At the r2SCAN ΔSCF on r2SCAN+rVV10 geometries level, a Cl atom (bonded to Mo, and to Hf of the surface; accepting an H bond from O) of intact adsorbed MoO2Cl2 on OH-terminated m-HfO2(001) (7.6 bridging OH nm⁻²) (at a coverage of 0.95/nm²) (remark: its lab check passed, but had no case like this) shows a Cl 2p3/2 core-level binding energy (CLBE, from the surface's pre-adsorption vacuum level, aligned to one measured peak) of 203.51 eV. At the RPBE ΔSCF on r2SCAN+rVV10 geometries level, a Cl atom (in AlCl2; bonded to Al, and to Al of the surface) of the adsorbed product of the step AlCl3 → AlCl2* + Cl* on bare (111)-oriented aluminum surface (at a coverage of 0.91/nm²) (remark: its lab check passed, but had no case like this; the product may have lower forms) shows a BE(Cl 2p3/2) relative to the Fermi edge with single-line experimental calibration of 199.12 eV. According to PBEsol ΔSCF on r2SCAN+rVV10 geometries, a Cl atom (no bond to the surface; accepting 3 H bonds from O) of reacted HCl (split into Cl (with no bond to the surface) and H (on O)) on hydroxylated α-Al2O3(0001) (5.1 terminal OH/nm², 5.1 bridging OH/nm²) (at a coverage of 0.73/nm²) (remark: its lab check passed, but had no case like this; other products may be lower) has a Cl 2p3/2 core-level binding energy (CLBE, from the surface's pre-adsorption vacuum level, aligned to one measured peak) of 204.37 eV. At the RPBE ΔSCF on r2SCAN+rVV10 geometries level, a Cl atom (bonded to Ti of the surface) of reacted SiH3Cl (split into SiH3 (on Si and Ti) and Cl (on Ti)) on bare C54-TiSi2(001) (coverage 0.64 per nm²) (remark: its lab check passed, but had no case like this; the thin slab distorts; the surface is metastable, as it has a lower form; other products may be lower) shows a BE(Cl 2p3/2) relative to the Fermi edge with single-line experimental calibration of 198.04 eV. At the PBEsol ΔSCF on r2SCAN+rVV10 geometries level, a Cl atom (in Cl5Si2; bonded to Si; one of 5 alike) of reacted Si2Cl6 (split into Cl5Si2 (on O) and Cl (on Zn)) on hydroxylated wurtzite ZnO(0001), with 5.6 bridging OH per nm² (coverage 0.92 per nm²) (remark: its lab check passed, but had no case like this; the slab has an unscreened polarization field; the slab's own field lowers the top's lines by roughly 0.2 eV against the substrate's; other products may be lower) shows a Cl 2p3/2 core-level binding energy (CLBE, from the surface's pre-adsorption vacuum level, aligned to one measured peak) of 203.83 eV. According to r2SCAN ΔSCF on r2SCAN+rVV10 geometries, a Cl atom (bonded to Sn; Cl-Sn 2.34 Å) of intact adsorbed SnCl4 on OH/H-terminated Si(100)-(2×1) (one of each per dimer, all OH on the same side of the dimer row) (at a coverage of 0.85/nm²) (remark: its lab check passed, but had no case like this; the surface is metastable, as it has a lower form; at best metastable, as a reacted form is lower; less sure, as electrons probably drifted into a level that the hole pulls down) has a Cl 2p3/2 core-level binding energy (CLBE, from the surface's pre-adsorption vacuum level, aligned to one measured peak) of 203.37 eV. According to RPBE ΔSCF on r2SCAN+rVV10 geometries, a Cl atom (bonded to Si of the surface; one of 2 alike) of intact adsorbed InCl3 on pristine NiSi(010) in the Pnma setting with b as the smallest lattice parameter (at a coverage of 0.89/nm²) (remark: its lab check passed, but had no case like this; the thin slab distorts; the surface is metastable, as it has a lower form; partly dissociated, with a bond stretched by over 18%; at best metastable, as a reacted form is lower) has a BE(Cl 2p3/2) relative to the Fermi edge with single-line experimental calibration of 198.89 eV. According to PBEsol ΔSCF on r2SCAN+rVV10 geometries, a Cl atom (in ClOP; bonded to P) of the adsorbed product of the step O-H* + O-POCl2* → (O)2POCl* + HCl (earlier: POCl3 binds at O-H and loses Cl as HCl) on OH-terminated amorphous SiO2 (4.1 OH nm⁻²) (at a coverage of 0.69/nm²) (remark: its lab check passed, but had no case like this; one small patch, and a learned potential made the glass; the surface is metastable, as it has a lower form; the product may have lower forms) has a Cl 2p3/2 core-level binding energy (CLBE, from the surface's pre-adsorption vacuum level, aligned to one measured peak) of 206.54 eV. At the HSE06 ΔSCF on r2SCAN+rVV10 geometries level, a Cl atom (bonded to B, and to Zr of the surface; one of 2 alike) of intact adsorbed BCl3 on OH-terminated m-ZrO2(-111) (4.5 bridging OH nm⁻²) (at a coverage of 0.75/nm²) (remark: its lab check passed, but had no case like this; a bond of the surface opens) shows a Cl 2p3/2 core-level binding energy (CLBE, from the surface's pre-adsorption vacuum level, aligned to one measured peak) of 204.51 eV. According to PBEsol ΔSCF on r2SCAN+rVV10 geometries, a Cl atom (in AlCl2; bonded to Al) of the adsorbed product of the step AlCl3 → AlCl2* + Cl* on bare (111)-oriented copper surface (at a coverage of 1.14/nm²) (remark: its lab check passed, but had no case like this; the product may have lower forms) has a BE(Cl 2p3/2) relative to the Fermi edge with single-line experimental calibration of 198.62 eV. At the RPBE ΔSCF on r2SCAN+rVV10 geometries level, a Cl atom (bonded to Al; accepting 2 H bonds from N) of intact adsorbed AlMe2Cl on (111) face of TiN with NH filling all positions of the missing next nitrogen layer (at a coverage of 1.08/nm²) (remark: its lab check passed, but had no case like this; an idealized termination; a bond of the surface opens; the hole is probably overscreened in this small cell) shows a BE(Cl 2p3/2) relative to the Fermi edge with single-line experimental calibration of 198.79 eV. According to HSE06 ΔSCF on r2SCAN+rVV10 geometries, a Cl atom (bonded to H, and to Ti of the surface; donating an H bond to O) of intact adsorbed HCl on clean anatase TiO2(101) surface (at a coverage of 0.86/nm²) (remark: its lab check passed, but had no case like this) has a Cl 2p3/2 core-level binding energy (CLBE, from the surface's pre-adsorption vacuum level, aligned to one measured peak) of 205.69 eV. At the r2SCAN ΔSCF on r2SCAN+rVV10 geometries level, a Cl atom (bonded to 2 La of the surface) of reacted Si2Cl6 (split into Cl4Si2 (on La and O) and 2 × Cl (on La)) on clean hexagonal La2O3(0001) (at a coverage of 0.83/nm²) (remark: its lab check passed, but had no case like this; other products may be lower; a little less sure, as it converged slowly) shows a Cl 2p3/2 core-level binding energy (CLBE, from the surface's pre-adsorption vacuum level, aligned to one measured peak) of 202.16 eV. According to RPBE ΔSCF on r2SCAN+rVV10 geometries, a Cl atom (bonded to 2 Ir of the surface) of the adsorbed product of the step MoCl4* → MoCl3* + Cl* (earlier: MoCl5 dissociates at its bond to Cl) on bare (111)-oriented iridium surface (at a coverage of 0.98/nm²) (remark: its lab check passed, but had no case like this; the product may have lower forms) has a BE(Cl 2p3/2) relative to the Fermi edge with single-line experimental calibration of 198.18 eV. At the PBEsol ΔSCF on r2SCAN+rVV10 geometries level, a Cl atom (in Cl3Si; bonded to Si; one of 2 alike) of reacted SiCl4 (split into Cl3Si (on Ga and N) and Cl (on Ga)) on bare GaN(10-10) (coverage 1.01 per nm²) (remark: its lab check passed, but had no case like this; other products may be lower) shows a Cl 2p3/2 core-level binding energy (CLBE, from the surface's pre-adsorption vacuum level, aligned to one measured peak) of 204.96 eV. At the PBEsol ΔSCF on r2SCAN+rVV10 geometries level, a Cl atom (in Cl3Hf; bonded to Hf, and to W of the surface) of reacted HfCl4 (split into Cl3Hf (on O and W) and Cl (on W)) on O-covered W(110) (0.50 ML, threefold sites, 2×1) (at a coverage of 0.88/nm²) (remark: its lab check passed, but had no case like this; other products may be lower) shows a BE(Cl 2p3/2) relative to the Fermi edge with single-line experimental calibration of 199.06 eV.